Task: estimate the HSEsol result for wurtzite gallium mononitride (P63mc) (remark: the highest of several in any direction).
Answer: LO phonon at Γ 766 cm⁻¹
As measured, GaN (P63mc) has a zone-centre LO phonon of 91 meV.

Task: estimate the revPBE result for Ti4O7 (P-1).
Answer: formation energy -2.8 eV/atom
In the lab, Ti4O7 (P-1) shows a formation enthalpy of -3.1937 eV/atom (298 K).